Formula  Symmetry  Method  Remark  Lowest zone-center optical phonon frequency (negative if imaginary) [cm⁻¹]
CaPt₄In₂Sn  R-3m  PET-OMat-S (machine-learned potential)  doubtful: it relaxed to a cell whose proportions differ from the given one's by over 8%  31.07